{"compound": "juangodoyite C₂CuNa₂O₆", "method": "DFT (r2SCAN)", "magnetisation [T]": 0.092}
{"compound": "SmP3O9", "space_group": "C2221", "method": "DFT (r2SCAN)", "distance to the next valence band [eV]": 0.00}
{"compound": "Al₇Pd₅Y", "space_group": "Imm2", "method": "DFT (r2SCAN)", "mean Bader charge (Y) [e]": 1.69, "mean Bader charge (Pd) [e]": -1.99, "mean Bader charge (Al) [e]": 1.18}
{"compound": "C5H14Cl4N3Sb", "space_group": "P-1", "method": "r2SCAN+rVV10", "field gradient Vzz (Sb) [×10²¹ V/m²]": -17.5, "field gradient's asymmetry (Sb)": 0.12, "quadrupole coupling size (Sb) [MHz]": 229, "highest NQR line (Sb) [MHz]": 68.6}
{"compound": "Pd₂RhTe₆", "space_group": "P3̄1m", "method": "r2SCAN+rVV10", "states at the Fermi level per eV per atom of its element (Pd 4d)": 0.21, "states at the Fermi level per eV per atom of its element (Rh 4d)": 0.20, "states at the Fermi level per eV per atom of its element (Te 5s)": 0.022, "states at the Fermi level per eV per atom of its element (Te 5p)": 0.34}
{"compound": "SrInBr2Cl", "space_group": "P21/m", "method": "r2SCAN+rVV10 shifted to the HSE06 gap", "onset of direct absorption at 1 per μm [eV]": 3.68, "computed onset above band gap [eV]": 0.14, "onset of direct absorption at 10 per μm [eV]": 4.04, "direct absorption at 589 nm [per μm]": 0.00, "efficiency of an ideal solar cell 0.5 μm thick by direct absorption [%]": 0.6}
{"compound": "CsCl-type PtSc", "method": "DFT (r2SCAN)", "states at the Fermi level [per eV per atom]": 0.54}
{"compound": "Ba2ThUS6", "space_group": "P21/c", "method": "r2SCAN+rVV10", "formation energy [eV per atom]": -2.24}
{"compound": "Au₆Ge₂Sr", "space_group": "C2/m", "method": "DFT (r2SCAN)", "nearest neighbours (Ge–Ge) [Å]": 2.51, "nearest neighbours (Au–Ge) [Å]": 2.64, "nearest neighbours (Au–Au) [Å]": 2.72, "nearest neighbours (Sr–Au) [Å]": 3.29}
{"compound": "Cu₄Ga₆Y", "space_group": "P6̄m2", "method": "DFT (r2SCAN)", "shear modulus [GPa]": 27.7, "Young's modulus [GPa]": 76.4, "Poisson ratio": 0.38, "density [g/cm³]": 7.43, "hydrostatic bulk modulus [GPa]": 103, "universal anisotropy index": 1.3}
{"compound": "Sr6La4Zn3Ru2O20", "space_group": "P1", "method": "DFT (r2SCAN)", "electron mass (along [1−10]) [m_e]": 4.9}
{"compound": "As₂GdNi₄", "space_group": "P4₂/mnm", "method": "DFT (r2SCAN)", "largest spin moment within a sphere [μB]": 7.04, "mean spin splitting in the top 1 eV of filled states [eV]": 0.023, "mean spin splitting in the bottom 1 eV of empty states [eV]": 0.038, "largest spin polarisation of a current [%]": 27, "best other order less best altermagnet [meV per magnetic atom]": 1.8}
{"compound": "perovskite BiO₃Rh", "method": "DFT (r2SCAN)", "field gradient Vzz (Bi) [×10²¹ V/m²]": -14.8, "field gradient's asymmetry (Bi)": 0.66, "quadrupole coupling size (Bi) [MHz]": 151, "highest NQR line (Bi) [MHz]": 24.2, "field gradient Vzz (Rh) [×10²¹ V/m²]": -2.93, "field gradient's asymmetry (Rh)": 0.45}
{"compound": "F₂InMoO", "space_group": "P4/mmm", "method": "hybrid DFT (HSE06)", "computed band gap [eV]": 1.31}
{"compound": "BiPd₆Zr", "space_group": "P4/mmm", "method": "DFT (r2SCAN)", "formation energy [eV per atom]": -0.53}
{"compound": "Br₇Ca₂Cs₂K", "space_group": "I4/mmm", "method": "hybrid DFT (HSE06)", "computed least direct gap [eV]": 5.65, "computed band gap with spin-orbit coupling [eV]": 5.32}